DFT results

H interstitial in 4:1:1 (In:Sn:Zn) amorphous In-Sn-Zn oxide, averaged over sites
functional: HSE06 (relaxed in HSE06)
remark: a learned potential made the glass; not checked against measurements; some of its traps are shallow in r2SCAN, and may ionise in a larger cell
reaction energy ΔE for converting the hydride to OH beside two trapped electrons in the -1 charge state: -0.56 eV